First-principles data

At the r²SCAN on HSE06 geometries level, a Hf-site vacancy (VHf) in HfO2 (hafnium oxide) (space group Pca21, #29) (charge -1, spin 1/2, about C1 symmetry, nucleus: Hf with 7 O at 2.05 to 2.31 Å, 4.16 Å from the atom with the most spin) (remark: the state is in doubt; the electron may be partly the host's own; the isotropic part lacks core polarization) shows a ¹⁷⁷Hf isotropic hyperfine parameter a_iso of 1.30 MHz and a dipolar ¹⁷⁷Hf hyperfine coupling constant T (A∥ = a_iso + 2T) of 0.26 MHz.